Computed values

compound; symmetry; theory; remark; mixing enthalpy with respect to Imma Au₄SnGeSb₂ and Imma Au₄SnSiSb₂ [meV atom⁻¹]
monoclinic Au₈Sn₂SiGeSb₄; C2/m, no. 12; DFT (PBEsol); doubtful: the cell and its end members may not have kept one structure; 0.210